DFT results

Task: estimate the r²SCAN+rVV10 result for CuAg2GeTe4 [I-4, tetragonal].
Answer: shear modulus 12.2 GPa, Young's modulus 34.1 GPa, Poisson ratio 0.39, density 6.21 g/cm³, hydrostatic bulk modulus 52.7 GPa and universal anisotropy index 1.1

Q: What does r²SCAN give for Zn2Pd2CaBa [P-3m1, trigonal]?
A: The shear modulus is 19.4 GPa, the Young's modulus is 51.9 GPa, the Poisson ratio is 0.34, the density is 6.12 g/cm³, the hydrostatic bulk modulus is 49.3 GPa and the universal anisotropy index is 0.66.

Q: What does r²SCAN+rVV10 give for AgBa8N2 [C2/m, monoclinic]?
A: The shear modulus is 3.2 GPa, the Young's modulus is 8.3 GPa, the Poisson ratio is 0.31, the density is 3.56 g/cm³, the hydrostatic bulk modulus is 7.2 GPa and the universal anisotropy index is 1.9.

Q: What does r²SCAN give for GaZn2Sr4Si5 [P-6m2, hexagonal]?
A: The shear modulus is 38.2 GPa, the Young's modulus is 93.2 GPa, the Poisson ratio is 0.22, the density is 4.04 g/cm³, the hydrostatic bulk modulus is 54.4 GPa and the universal anisotropy index is 0.12.

Q: What does r²SCAN give for ZnRhLaSi2 [I-4m2, tetragonal]?
A: The shear modulus is 62.2 GPa, the Young's modulus is 160 GPa, the Poisson ratio is 0.28, the density is 6.77 g/cm³, the hydrostatic bulk modulus is 122 GPa and the universal anisotropy index is 0.22.

Task: estimate the r²SCAN result for Sn3Au4 [I-43d, cubic].
Answer: shear modulus 6.3 GPa, Young's modulus 18.4 GPa, Poisson ratio 0.47, density 12.7 g/cm³, hydrostatic bulk modulus 87.6 GPa and universal anisotropy index 5.0

Task: estimate the r²SCAN+rVV10 result for Au2CuRbS2 [C2/m, monoclinic].
Answer: shear modulus 10.1 GPa, Young's modulus 26.0 GPa, Poisson ratio 0.29, density 6.66 g/cm³, hydrostatic bulk modulus 18.2 GPa and universal anisotropy index 2.8

Task: estimate the r²SCAN result for AgPd3Zr2 [P4mm, tetragonal].
Answer: shear modulus 57.5 GPa, Young's modulus 153 GPa, Poisson ratio 0.33, density 9.60 g/cm³, hydrostatic bulk modulus 152 GPa and universal anisotropy index 0.81

Task: estimate the r²SCAN+rVV10 result for Y2La2S3 [C2/m, monoclinic].
Answer: shear modulus 38.4 GPa, Young's modulus 97.8 GPa, Poisson ratio 0.27, density 5.06 g/cm³, hydrostatic bulk modulus 70.9 GPa and universal anisotropy index 0.92

Q: What does r²SCAN give for PdNi3Ti2HfAs4 [Pm, monoclinic]?
A: The shear modulus is 65.7 GPa, the Young's modulus is 172 GPa, the Poisson ratio is 0.30, the density is 8.32 g/cm³, the hydrostatic bulk modulus is 146 GPa and the universal anisotropy index is 0.11.

Q: What does r²SCAN give for GaPdSm [Pnma, orthorhombic]?
A: The shear modulus is 22.8 GPa, the Young's modulus is 63.4 GPa, the Poisson ratio is 0.39, the density is 8.91 g/cm³, the hydrostatic bulk modulus is 95.8 GPa and the universal anisotropy index is 1.4.

Q: What does r²SCAN give for SrCaRh2In4 [Amm2]?
A: The shear modulus is 26.6 GPa, the Young's modulus is 70.0 GPa, the Poisson ratio is 0.32, the density is 7.12 g/cm³, the hydrostatic bulk modulus is 61.1 GPa and the universal anisotropy index is 1.9.

Q: What does r²SCAN give for IrNiAs [P4/nmm, tetragonal]?
A: The shear modulus is 60.1 GPa, the Young's modulus is 166 GPa, the Poisson ratio is 0.38, the density is 13.6 g/cm³, the hydrostatic bulk modulus is 224 GPa and the universal anisotropy index is 0.21.

Task: estimate the r²SCAN result for LaCoBN [P4/nmm].
Answer: shear modulus 78.3 GPa, Young's modulus 204 GPa, Poisson ratio 0.30, density 7.24 g/cm³, hydrostatic bulk modulus 172 GPa and universal anisotropy index 0.29

Q: What does r²SCAN give for Ir2NiS4 [Fd-3m, cubic]?
A: The shear modulus is 42.3 GPa, the Young's modulus is 110 GPa, the Poisson ratio is 0.31, the density is 8.14 g/cm³, the hydrostatic bulk modulus is 94.5 GPa and the universal anisotropy index is 0.09.

Task: estimate the r²SCAN result for Ag3Cu2 [P4/nmm, tetragonal].
Answer: shear modulus 31.9 GPa, Young's modulus 87.7 GPa, Poisson ratio 0.38, density 10 g/cm³, hydrostatic bulk modulus 118 GPa and universal anisotropy index 2.5

Task: estimate the r²SCAN result for FeCrNb2 [Fm-3m, cubic].
Answer: shear modulus 82.1 GPa, Young's modulus 216 GPa, Poisson ratio 0.32, density 8.42 g/cm³, hydrostatic bulk modulus 198 GPa and universal anisotropy index 0.57

Q: What does r²SCAN+rVV10 give for C26H22N2O10S2 [P-1, triclinic]?
A: The shear modulus is 5.6 GPa, the Young's modulus is 15.2 GPa, the Poisson ratio is 0.36, the density is 1.65 g/cm³, the hydrostatic bulk modulus is 15.8 GPa and the universal anisotropy index is 4.7.

Q: What does r²SCAN give for Hf4C3As [P63/mmc]?
A: The shear modulus is 151 GPa, the Young's modulus is 366 GPa, the Poisson ratio is 0.21, the density is 12.1 g/cm³, the hydrostatic bulk modulus is 209 GPa and the universal anisotropy index is 0.06.

Q: What does r²SCAN+rVV10 give for ZrK2S4 [Pbca, orthorhombic]?
A: The shear modulus is 13.9 GPa, the Young's modulus is 35.2 GPa, the Poisson ratio is 0.27, the density is 2.74 g/cm³, the hydrostatic bulk modulus is 24.7 GPa and the universal anisotropy index is 0.50.

Q: What does r²SCAN give for MgHfPd2Sb2 [I-42d]?
A: The shear modulus is 47.9 GPa, the Young's modulus is 125 GPa, the Poisson ratio is 0.31, the density is 8.66 g/cm³, the hydrostatic bulk modulus is 109 GPa and the universal anisotropy index is 0.28.

Task: estimate the r²SCAN result for Sn6LaCa [P4/mmm, tetragonal].
Answer: shear modulus 25.9 GPa, Young's modulus 66.9 GPa, Poisson ratio 0.29, density 6.82 g/cm³, hydrostatic bulk modulus 54.1 GPa and universal anisotropy index 0.27

Q: What does r²SCAN+rVV10 give for niobium diselenide (NbSe2) [P63/mmc, hexagonal]?
A: The shear modulus is 29.0 GPa, the Young's modulus is 71.4 GPa, the Poisson ratio is 0.23, the density is 6.30 g/cm³, the hydrostatic bulk modulus is 36.4 GPa and the universal anisotropy index is 2.5.
Experiment gives NbSe2 (hexagonal, high-temperature form) a density of 6.46 g/cm³.

Task: estimate the r²SCAN result for Cu3Mo2O10H2 [P-1, triclinic].
Answer: shear modulus 26.1 GPa, Young's modulus 64.3 GPa, Poisson ratio 0.23, density 4.36 g/cm³, hydrostatic bulk modulus 36.4 GPa and universal anisotropy index 0.84
In the lab, Cu3Mo2O10H2 (lindgrenite, P21/c) shows a density of 4.26 g/cm³ (single crystal, measured specific gravity).